Simulation summary

MgHg₃STe₃ (space group Amm2, No. 38) was studied in PBEsol, where its volume equals 31.7 Å³ per atom.
SrSn₅Te₆ (space group C2/m, No. 12) was studied in r2SCAN+rVV10+SOC, where its volume equals 32.8 Å³ per atom.
Within r2SCAN, Ta₆TiVCo₄ (space group Amm2, No. 38) is found to have a density of states within about 0.4 eV of the Fermi level of 0.963 states/eV per atom, a highest zone-centre vibration of the computed cell of 324.6 cm⁻¹ and an energy of mixing from Ta3TiCo2 and Ta3VCo2 in the Fmm2 structure of 0.523 meV/atom.
HfTiNbSe₆ (space group R3, No. 146) was studied in HSE06+D3(BJ), where its formation energy equals -1.20 eV per atom.
Sr₂BaPbTe₄ (space group P2/m, No. 10) was studied in PBEsol, where its mean electron effective mass equals 0.38 electron masses.
Within r2SCAN, TaVCu₆Zn₄ (space group I4/mmm, No. 139) ([110]–[001] shear strain: +2.4%) is found to have a mean distance to the nearest neighbour of 2.566 Å, a shortest distance from Ta to its first shell of neighbours of 2.656 Å and a longest distance from Ta to its first shell of neighbours of 2.713 Å.
Within SevenNet-0 (machine-learned potential), IrSbP (space group P21/c) is found to have a lowest optical phonon at the zone centre (negative if imaginary) of 47.69 cm⁻¹.
Pb₃SnS₄ (space group R3̄m, No. 166) (biaxially strained by +2.4% in the (0001) plane) was studied in r2SCAN (remark: without LO-TO splitting), where its highest zone-center phonon frequency equals 228 cm⁻¹.
Within PBEsol, AgZrZnSn (space group Pmmm, No. 47) is found to have a Poisson's ratio (Hill average) of 0.284, a longitudinal speed of sound in a polycrystal of 4.628 km/s, a transverse speed of sound in a polycrystal of 2.543 km/s and an elastic Debye temperature of 318.8 K.
Nb3Mo (space group P4/mmm) was studied in PET-OMAD-S (machine-learned potential), where its formation energy equals -0.05 eV per atom.
Within LDA, HfNbCSn (space group P63mc) is found to have a volume of 15.8 Å³ per atom.
Mg₄AsSe₂Cl (space group I4/mmm, No. 139) was studied in PBEsol+D3, where its volume equals 20.3 Å³ per atom.
Within PBEsol, Be3Cd5S8 (space group R3m) is found to have a formation energy of -0.69 eV per atom.
MgHgSe₂ (space group P4/mmm, No. 123) was studied in MS2, where its density of states within about 0.4 eV of the Fermi level equals 0.226 states/eV per atom.
Mg3Al (space group Fmmm) was studied in HSE06, where its density of states within about 0.4 eV of the Fermi level equals 0.353 states/eV per atom and its highest zone-centre vibration of the computed cell equals 280.4 cm⁻¹.
Within LDA, Sr₂ZnSe₂F₂ (space group P4̄m2, No. 115) (using the Sr₂ZnTe₂F₂ cell parameters) is found to have a lowest optical phonon at the zone centre (negative if imaginary) of 61.74 cm⁻¹.